Compound, System, Method, Remark, Result
the reaction PH* → H* + P* on Rh(211), -, RPBE//rev-vdW-DF2, not checked against measurements, ΔE_rxn (species adsorbed separately) -0.53 eV
surface dissociation step AlH3Cl* + * → AlH3* + Cl* on Al/Rh-terminated RhAl(110), -, optB88-vdW//rev-vdW-DF2, this method puts whole depositions too far uphill, ΔE_rxn (species adsorbed separately) 0.29 eV
decomposition of surface-bound CH3O to surface-bound HCHO and hydrogen adatom on Ru(0001), -, r2SCAN+rVV10//rev-vdW-DF2, not checked against measurements, ΔE_rxn (species adsorbed separately) -0.05 eV
decomposition of surface-bound CH3C(O)CC(CH)O to surface-bound CH2C(O)CC(CH)O and hydrogen adatom on Ir(211), -, optB88-vdW//rev-vdW-DF2, not checked against measurements, ΔE_rxn (species adsorbed separately) -0.41 eV
"otherwise H-covered Si(001)-2×1, with its top two layers of Ge", "reaction Cl* + H* → HCl(g) (recombinative desorption) at neighbouring atoms of two dimers in one row (Ge-Cl and Ge-H), 2.36 nm² cell", RPBE//r2SCAN+rVV10, not checked against measurements, ΔE to the non-interacting products (reaction energy) 1.70 eV; pre-desorption reaction energy (to adsorbed products) 1.69 eV; product desorption energy 0.00 eV
"model SiOCH: methylated a-SiO2, 2.8 Si-CH3 nm⁻², 1.4 OH nm⁻²", "reaction O-H* + hexyne → O-(hexyne·H)* (hexyne = 3-hexyne), 1.45 nm² supercell", rev-vdW-DF2//r2SCAN+rVV10, not checked against measurements; one patch of a glass that a learned potential made; the slab may have a lower form, "reaction energy before product desorption, relative to the separated reactants -1.56 eV"
a-HfO2 slab with 6.7 surface OH per nm², "reaction O-H* + Hf(MeCp)2Me(OMe) → O-Hf(MeCp)2Me* + MeOH (Hf(MeCp)2Me(OMe) = methoxo(methyl)bis(methylcyclopentadienyl)hafnium) at a full inhibitor layer of acetic acid (bound by AcOH + OH* → C2H3O2* + H2O; 6.7 per nm²), less one molecule per cell,, 1.19 nm² supercell", optB88-vdW//r2SCAN+rVV10, "not checked against measurements; a surface atom is drawn up, over an unknown barrier; one patch of a glass that a learned potential made; other bonds change too", reaction energy from the separated reactants to the separated products -0.02 eV
NH3* + Br* → NH2* + HBr* step on the (111) surface of Mo, -, rev-vdW-DF2, not checked against measurements, ΔE_rxn (species adsorbed separately) 1.81 eV
"4H-SiC(0001), with one OH on each top Si atom", "reaction O-H* + Hf(NMe2)4 → O-Hf(NMe2)3* + HNMe2 (first ligand exchange), 0.98 nm² surface cell", HSE06-D3(BJ)//r2SCAN+rVV10, not checked against measurements; on the hexagonally stacked one of this polytype's two terraces; other bonds change too, reaction energy from separated reactants to separated products -2.42 eV; energy change from separated reactants to products still adsorbed on the surface -1.85 eV
pristine (001) facet of monoclinic-phase ZrO2, "etch step HF(g) → F (on 1 Zr) + H (on 1 O) (HF splitting its H-F bond, starting over Zr and O), 1.07 nm² surface cell", HSE06-D3(BJ)//r2SCAN+rVV10, "not checked against measurements; the surface is metastable, as it has a lower form", E(product) − E(separated reactants) -3.05 eV
step from cyclo[CH(O)CH2CH2CHCHCH2CH2CH]* and O* (initial state) to cyclo[C(O)CH2CH2CHCHCH2CH2CH]* and OH* (final state) on the Cu(111) facet, -, optB88-vdW//rev-vdW-DF2, not checked against measurements, ΔE_rxn (species adsorbed separately) -0.83 eV
H-passivated Si(100)-2×1 with each dimer atom bonded to one H, "reaction Si-H* + Si3H8 → Si-SiH(SiH3)2* + H2, 1.18 nm² supercell", HSE06-D3(BJ)//r2SCAN+rVV10, not checked against measurements, "reaction energy before product desorption, relative to the separated reactants -0.80 eV; reaction energy from the separated reactants to the separated products -0.71 eV; by-product desorption energy 0.09 eV"